Compound & Space group & Case & Functional & Remark & Result \\
\hline
a-Al2O3 with an OH site density of 7.2 sites/nm² & - & 1-hexyne adsorbed, 1.11 nm² cell, gas at 10 Pa & transition-state theory on ωB97M-V//r²SCAN+rVV10 & not checked against measurements; includes a surface proton's move; one patch of a glass that a learned potential made; the slab has a lower form & log10 of the equilibrium fractional coverage by the intact molecule, ignoring reactions (250 °C) -4.9 \\
gaseous Co(NMe2) & - & name: (dimethylamido)cobalt & binary-encounter-Bethe (BEB) theory on Hartree-Fock orbitals with an ωB97M-V threshold & not checked against measurements; its ionization threshold is unsure; Hartree-Fock's electronic state may differ from DFT's; a ground state's spin is unsure; spin-contaminated & total electron-impact ionization cross section at 8 eV 0.350 Å²; total electron-impact ionization cross section at 10 eV 1.05 Å²; total electron-impact ionization cross section at 12 eV 1.77 Å²; total electron-impact ionization cross section at 15 eV 2.90 Å²; total electron-impact ionization cross section at 20 eV 5.09 Å²; total electron-impact ionization cross section at 30 eV 8.23 Å² \\
α-BeO & - & Mg dopant on a Be site (MgBe), neutral, 1e20 defects/cm³, 300 K, relaxation-time approximation & HSE06 (partly with r²SCAN force constants) + T-matrix and Boltzmann transport & the same calculation in r2SCAN missed its lab check & phonon frequency (below which 50% of the heat is carried) 10 THz; phonon mean free path (below which 50% of the heat is carried) 56 nm \\
cleavage of the Sn(OH)–Cl bond in gas-phase SnCl(OH) & - & - & PBE0-D3(BJ)//ωB97X-D3(BJ) & not checked against measurements & bond dissociation energy at 0 K 4.14 eV \\
zinc-blende AlAs & F-43m & Ga on Al's site, with the pure elements as reservoirs & rev-vdW-DF2 with HSE06 band edges & not checked against measurements & formation energy with Fermi level in mid gap 0.39 eV; most stable charge with Fermi level in mid gap 0.00 e \\
gas-phase reaction NiCl2(thf) → NiCl2 + THF & - & thf: tetrahydrofuran & PBE0-D3(BJ) & - & Ni-O distance to the leaving ligand in the reactant 1.989 Å; total Wiberg-Mayer bond order to the leaving ligand 0.23; relaxed force constant of the bond that breaks 123 N/m; Bader charge on the leaving ligand in the reactant 0.09 e; electronic dissociation energy to unrelaxed fragments 118 kJ/mol \\
the reaction cyclo[C(CCH3)CCHCHCH]* → cyclo[C(CCH2)CCHCHCH]* + H* on Si-terminated NiSi2(111) & - & - & r²SCAN+rVV10//rev-vdW-DF2 & not checked against measurements & reaction energy (each species adsorbed separately) 0.45 eV \\
gas-phase dissociation B(allyl)Me2⁻ → B(allyl)Me⁻ + CH3 & - & - & ωB97M-V//ωB97X-D3(BJ) & not checked against measurements; the ion is at best metastable & dissociation energy at 0 K 1.86 eV \\